## Y2MgSn2 [P4/mbm, no. 127]
r²SCAN results
crystallographic density Dx: 5.53 g/cm^3
signed distance to the hull of all other phases (positive above): 15 meV atom⁻¹
cohesive energy Ec: 4.03 eV/atom
total DOS at the Fermi energy: 0.30 per eV per atom

## InSbO4 [I4_1md, no. 109]
optB86b-vdW results
crystallographic density Dx: 6.63 g/cm^3
signed distance to the hull of all other phases (positive above): 34 meV atom⁻¹
measured: InSbO4 (tetragonal, P42/mnm): density = 6.89 g/cm³ (calculated from lattice parameters)

## LiLuS2 [R-3m, no. 166]
r²SCAN results
crystallographic density Dx: 5.24 g/cm^3
signed distance to the hull of all other phases (positive above): -74 meV atom⁻¹
cohesive energy Ec: 5.03 eV/atom

## MoBS3 [P-3m1]
r²SCAN+rVV10 results
crystallographic density Dx: 4.02 g/cm^3
cohesive energy Ec: 5.08 eV/atom

## Rh3Ga4Ge3 [R-3m, no. 166]
GGA-PBEsol results
crystallographic density Dx: 8.30 g/cm^3
total DOS at the Fermi energy: 0.29 per eV per atom

## LiBaPt [P63/mmc]
GGA-PBE results
crystallographic density Dx: 7.29 g/cm^3
signed distance to the hull of all other phases (positive above): 14 meV atom⁻¹
cohesive energy Ec: 3.58 eV/atom
total DOS at the Fermi energy: 0.58 per eV per atom

## AlB [P-3m1, no. 164]
r²SCAN results
crystallographic density Dx: 2.97 g/cm^3
signed distance to the hull of all other phases (positive above): 38 meV atom⁻¹
cohesive energy Ec: 4.90 eV/atom
total DOS at the Fermi energy: 0.18 per eV per atom

## Sr2CuFeO6 [Fm-3m, no. 225]
r²SCAN+U results
crystallographic density Dx: 5.75 g/cm^3
signed distance to the hull of all other phases (positive above): 75 meV atom⁻¹
total DOS at the Fermi energy: 0.36 per eV per atom

## Ta2N3Cl [C2/m, no. 12]
r²SCAN results
crystallographic density Dx: 7.64 g/cm^3
signed distance to the hull of all other phases (positive above): 86 meV atom⁻¹
cohesive energy Ec: 6.51 eV/atom

## Pb7HgI16 [C2/m]
rev-vdW-DF2 results
crystallographic density Dx: 6.07 g/cm^3
signed distance to the hull of all other phases (positive above): 9 meV atom⁻¹

## TcO2 [P42/mnm]
r²SCAN results
crystallographic density Dx: 6.50 g/cm^3
signed distance to the hull of all other phases (positive above): -234 meV atom⁻¹
cohesive energy Ec: 5.65 eV/atom
measured: TcO2 (P21/c): density = 6.9 g/cm³

## Ca4P6N12Te [I-43m]
GGA-PBEsol results
crystallographic density Dx: 3.16 g/cm^3